DFT results

triclinic Bi₃La₁₉Sr₅S₂₉ in P1, no. 1 was studied in r2SCAN, where its elastic shear modulus equals 32 GPa and its modulus of elasticity equals 83 GPa. The (011) surface of monoclinic ordered CsBr₀.₅Cl₂.₅ in P2₁/m, no. 11 was studied in r2SCAN+rVV10, where its surface energy σ equals 0.19 J m-2.